Computed values

formula	symmetry	system	method	remark	result
amorphous Al2O3 with 7.2 OH groups/nm²	-	Hf atom (bonded to 4 I, and to 3 O of the surface) of intact adsorbed HfI4, coverage 0.90 per nm²	PBEsol ΔSCF on r²SCAN+rVV10 geometries	not checked against measurements; one small patch, and a learned potential made the glass; the surface is metastable, as it has a lower form; a bond of the surface opens; less sure for a transition metal in a compound	core-level Hf 4f7/2 binding-energy shift (relative to Hf bonded to 4 I in gaseous HfI4) -1.53 eV
OH-terminated α-cristobalite SiO2(101) bearing 4.9 single Si–OH groups per square nanometer	-	surface O atom (bonded to H and Si, and to Al of the adsorbate; donating an H bond to O; 0.1 Å below the adsorbate-free surface's top heavy atom) beside the adsorbed product of the step Al-O-H* + Hf(NMe2)4 → Al-O-Hf(NMe2)3* + HNMe2 (earlier: AlMe3 monomer binds at O-H and loses Me as CH4, then H2O replaces the grafted group's Me with OH, releasing CH4 (twice)), coverage 0.61 per nm²	r²SCAN ΔSCF on r²SCAN+rVV10 geometries	its lab check passed, but had no case like this; the product may have lower forms	core-level O 1s binding energy (from the vacuum level of the adsorbate-free surface, calibrated to one measured line) 539.96 eV; core-level O 1s binding-energy shift (relative to the substrate's own line) 1.99 eV; initial-state part of the O 1s shift (relative to the substrate's own line) 1.77 eV; final-state (screening) part of the O 1s shift (relative to the substrate's own line) 0.22 eV
rutile-structured TiO2 with 1 beryllium substituted for titanium and 1 missing oxygen atom per 8 formula units	-	lowest arrangement found, stress-free, space group P1, the ideal rutile cell's axes a ≤ b	PBEsol	not checked against measurements; the cell is polar, so this may be a frozen ferroelectric's response; undoped rutile TiO2 comes out much too soft; includes local shifts around the defects	ionic polarization from formal charges 23.1 μC/cm²
hydroxylated bixbyite In2O3(111) with a bridging OH coverage of 3.4 per nm², in which 0.6 OH per nm² have been replaced by F	-	1.78 nm² cell	r²SCAN+rVV10	-	highest occupied level of the slab's upper half (relative to vacuum) -6.02 eV; lowest unoccupied level of the slab's upper half (relative to vacuum) -4.25 eV
Zr5Sn3P	P63/mcm	r2SCAN structure	LAK	-	product ρλ of resistivity and mean free path (constant mean free path, along a) 31.6 ×10⁻¹⁶ Ω m²; product ρλ of resistivity and mean free path (constant mean free path, along c) 17.7 ×10⁻¹⁶ Ω m²; product ρλ of resistivity and mean free path (constant mean free path, from the conductivity's mean over directions) 25.0 ×10⁻¹⁶ Ω m²
amorphous Ta2O5 with 4.7 OH per nm²	-	reaction O-H* + Mo(NtBu)2(NMe2)2 → O-Mo(NtBu)(NHtBu)(NMe2)2* (Mo(NtBu)2(NMe2)2 = bis(tert-butylimido)bis(dimethylamido)molybdenum), 1.27 nm² cell, gas at 10 Pa	transition-state theory on rev-vdW-DF2//r²SCAN+rVV10	this method missed its lab check on sticking probabilities; a lower, reacted state exists; crowded by its periodic images; one patch of a glass that a learned potential made; the slab has a lower form; with estimated vibrations	log10 of the rate constant of the reaction from the adsorbed state in s⁻¹ (250 °C) 8.0
the gas-phase oxygen transfer RuOF4 + CO → RuF4 + CO2	-	-	ωB97M-V on a saddle from the learned potential OrbMol-v2	not checked against measurements; DFT didn't confirm this saddle	transition-state electronic energy relative to the separated reactants (singlet path) 128.4 kJ/mol; transition-state electronic energy relative to the separated reactants (quintet path) 174.5 kJ/mol
the gas-phase dissociative ionization e⁻ + AgH → Ag + H⁺ + 2 e⁻	-	-	CCSD(T)//ωB97X-D3(BJ)	not checked against measurements	thermochemical threshold energy at 0 K 15.89 eV
gas-phase reaction SiI(NMe2)3 → SiI(NMe2)2 + NMe2	-	-	a collision-limit estimate on CCSD(T)//PBE0-D3(BJ)	not checked against measurements	log10 of an upper bound on the high-pressure rate constant in s⁻¹ (200 °C) -23.8; log10 of an upper bound on the high-pressure rate constant in s⁻¹ (300 °C) -16.1; log10 of an upper bound on the high-pressure rate constant in s⁻¹ (400 °C) -10.7
HCHO on N/Ti-terminated TiN(100)	-	-	detailed balance with unit sticking on optB88-vdW//rev-vdW-DF2	the same calculation in rev-vdW-DF2 missed its lab check on binding energies	log10 of the desorption rate constant in s⁻¹ (200 °C) 2.9; log10 of the desorption rate constant in s⁻¹ (300 °C) 5.3; log10 of the desorption rate constant in s⁻¹ (400 °C) 7.0
H2O on 1 ML OH-capped 4H-SiC(0001) (one OH atop each top Si)	-	coverage 1.02 per nm², intact	ωB97M-V//r²SCAN+rVV10	not checked against measurements; an idealized termination	adsorption energy (negative if bound) -0.40 eV
electron-attachment-induced fragmentation of gaseous As(CF3) into CF3⁻ and a neutral arsenic atom	-	-	CCSD(T)//ωB97X-D3(BJ)	not checked against measurements	thermochemical threshold energy at 0 K 0.47 eV
molybdenum	Im-3m	in tension along [211], other stresses relaxed	r2SCAN	-	true tensile stress (at 15% tensile strain) 25.7 GPa; true tensile stress (at 17.5% tensile strain) 27.5 GPa; true tensile stress (at 20% tensile strain) 28.2 GPa; true tensile stress (at 21.2% tensile strain) 28.0 GPa; true tensile stress (at 22.5% tensile strain) 25.5 GPa
(Mg, Si)-codoped w-GaN with Mg on 8.33% and Si on 8.33% of cation sites	-	(0001) film at 0% biaxial strain, one quasi-random Ga40Mg4Si4N48 cell, single domain	r²SCAN+rVV10	not checked against measurements	elastic constant C11 353 GPa; elastic constant C12 133 GPa; elastic constant C13 98 GPa; elastic constant C33 381 GPa; elastic constant C44 95 GPa
thermal ALD of Ru on Ru(0001) using sequential CpRu(CO)2Me, HI and H2 pulses	-	doses: 10 Pa for 2 s then 100 Pa for 10 s then 100 Pa for 10 s, with 5 s purges	a mean-field microkinetic model on RPBE//rev-vdW-DF2 (worse than guessing on published processes)	this model missed its lab check; the model has no sink for the precursor's carbon, so any that stays limits growth; self-limited growth, with solid C favoured	net Ru growth per cycle (300 °C) 0.16 atoms/nm²
gaseous Ni(OAc)	-	name: (acetato)nickel	ωB97M-V//ωB97X-D3(BJ)	a ground state's spin is unsure	Ni 4s share of the extra electron's orbital in the relaxed anion 73 %; O 2p share of the extra electron's orbital in the relaxed anion 6 %; share of the extra electron's orbital in the relaxed anion that lies outside the free atoms' occupied shells 18 %; root-mean-square radius of the extra electron's orbital in the relaxed anion 2.2 Å
Rh(211) with adsorbed RhCl3	-	-	r²SCAN+rVV10//rev-vdW-DF2	the same calculation in rev-vdW-DF2 missed its lab check on binding energies; some starts fell apart, so it may be short-lived; the slab's lower magnetic state isn't used	harmonic free energy of adsorption at 10 Pa (200 °C) -5.27 eV; harmonic free energy of adsorption at 10 Pa (300 °C) -4.98 eV; harmonic free energy of adsorption at 10 Pa (400 °C) -4.70 eV
BaAg5	P6/mmm	-	TASK	not checked against measurements	ballistic conductance per area (across the (0001) plane) 0.712 ×10¹⁵ S/m²; ballistic conductance per area (across the (10-10) plane) 0.363 ×10¹⁵ S/m²; ballistic conductance per area (across the (11-20) plane) 0.382 ×10¹⁵ S/m²; ballistic conductance per area (across the (10-11) plane) 0.594 ×10¹⁵ S/m²; ballistic conductance per area (mean over all planes) 0.504 ×10¹⁵ S/m²
unimolecular gas-phase decomposition of ZrF2(NH2) to ZrF2 + NH2	-	-	r²SCAN-D4//ωB97X-D3(BJ)	not checked against measurements; a ground state's spin is unsure	bond dissociation energy at 0 K 4.46 eV
niobium monoarsenide	I41md	freestanding 1.77-nm-thick (001)-oriented thin film, 12 atomic layers, unlike faces with the top one Nb-terminated, with 8.3 F atoms/nm² adsorbed in an ordered layer on the top face	r2SCAN	-	relaxed interlayer spacing (layers 1 and 2 from the top) 1.011 Å; relaxed interlayer spacing (layers 2 and 3 from the top) 1.952 Å; relaxed interlayer spacing (layers 3 and 4 from the top) 0.985 Å
regular Hf-O bond near the interface of HfO2 on Si(001)	-	1.7 Å into the amorphous HfO2 from interface 1, the upper (001) face of Si against HfO2, total charge 0, reaction: among the atoms of Hf-O + H2, a step that breaks Si-O and H-H and forms Si-H, O-Hf and O-H	HSE06	one path at one site in one model; an end point may not be fully relaxed; not checked against measurements	energy of the final state relative to the neutral site alone and H2 in the gas 1.60 eV
LaCl3 surface with (10-10) orientation	-	reaction La* + 3 Cl* + 2 NH3(g) → La vacancy + LaCl3(NH3)2(g) at a top La atom (originally bonded to 8 Cl), 1.96 nm² cell	HSE06-D3(BJ)//r²SCAN+rVV10	not checked against measurements	overall reaction energy per atom removed 2.80 eV
amorphous In-Zn oxide (In:Zn = 1:5)	-	Zn atom (bonded to 4 O; 2.58 Å from the defect) at interstitial H (charge +1; as a hydroxyl; nearest metals Zn at 2.5 Å, Zn at 2.5 Å, Zn at 2.6 Å, Zn at 2.7 Å and Zn at 2.8 Å)	LAK on r²SCAN geometries	such values missed their lab check; a learned potential made the glass; includes a lasting rearrangement of the glass	quadrupole coupling C_Q of ⁶⁷Zn 25.3 MHz
bare bixbyite Y2O3(111)	-	O atom (in ClMoO2; bonded to Mo) of reacted MoO2Cl2 (split into ClMoO2 (on O and Y) and Cl (on Y)), coverage 0.52 per nm²	PBEsol ΔSCF on r²SCAN+rVV10 geometries	its lab check passed, but had no case like this; other products may be lower	core-level O 1s binding energy (from the vacuum level of the adsorbate-free surface, calibrated to one measured line) 535.57 eV; core-level O 1s binding-energy shift (relative to the substrate's own line) 1.52 eV
zinc-blende InP	F-43m	Sn migration by the interstitial mechanism, path: the lowest for long-range travel, charge +2	PBEsol	-	migration barrier 0.97 eV
bare tungsten(110)	-	tetrakis(dimethylamido)zirconium adsorbed on a full inhibitor layer of butanethiol (bound by BuSH → C4H9* + S* + ½ H2; 2.7 per nm²), 1.48 nm² cell, gas at 10 Pa	transition-state theory on rev-vdW-DF2//r²SCAN+rVV10	not checked against measurements; with estimated vibrations	log10 of the equilibrium fractional coverage by the intact molecule, ignoring reactions (250 °C) -11.0
gas-phase dissociative attachment (e + SiH2(NH2)2 → NH2⁻ + SiH2(NH2))	-	-	CCSD(T)//ωB97X-D3(BJ)	not checked against measurements	thermochemical threshold energy at 0 K 3.84 eV
rupture of the boron–oxygen bond of B(OH)2–OSi(OH)3, a molecular model of borosilicate glass, through H3O⁺-mediated acid hydrolysis in water	-	no further explicit waters, etchant at 1 mol/L, associative path	ωB97M-V/C-PCM//B3LYP-D4	this method missed its lab check; with so few waters the separated reactants lie too high, so the etchant seems too reactive	Gibbs energy barrier at 25 °C (largest rise from the reactants or any minimum reached first) 73.1 kJ/mol; log10 of the Eyring rate per bond in s⁻¹ (25 °C, 1 mol/L of etchant) 0.0
CHCCH* dissociation to CHC* + CH* on Si-precovered NiSi(111) (Ni/Si termination, 10.4 Si adatoms nm⁻²)	-	1.16 nm² cell	optB88-vdW//rev-vdW-DF2	the same calculation in rev-vdW-DF2 missed its lab check on clean surfaces' barriers; the surface itself rearranges	activation barrier from the adsorbed reactant 2.31 eV; reverse activation barrier from the separately adsorbed products 2.38 eV; energy of the transition state less that on the clean surface, both relative to the gas 0.38 eV
AlN(0001) covered by 3/4 ML NH2 + 1/4 ML NH3 at Al atop sites	-	band of the N-H stretch of hydrogen-bonded NH2 bonded to Al (3 modes per cell), 1.0 nm² cell	rev-vdW-DF2	not checked against measurements; the slab has an unscreened polarization field	infrared intensity (per cell, field normal to the surface) 0.1 km/mol
amorphous InGaZnO4	-	Ga atom (bonded to 4 O; 3.02 Å from the defect) at interstitial H (charge -1; as a hydroxyl; nearest metals Zn at 2.4 Å, Zn at 2.6 Å, In at 2.8 Å, In at 2.8 Å and In at 2.9 Å)	r2SCAN	not checked against measurements; a learned potential made the glass; it may ionize in a larger cell; metals trap two of the electrons, and in HSE06 such forms are almost never as stable as charge +1; without the cell's charged background, about 0.2 eV higher per unit of positive charge; with the core hole its sign may differ	initial-state Ga 1s binding-energy shift (relative to its element's mean in the defect-free film) 0.01 eV; initial-state Ga 1s binding-energy shift (relative to the same atom without the defect) 0.00 eV
gas-phase EI fragmentation pathway SiClBrI + e⁻ → SiClBr + I⁺ + 2e⁻	-	-	B2GP-PLYP-D3(BJ)//ωB97X-D3(BJ)	not checked against measurements	thermochemical threshold energy at 0 K 11.75 eV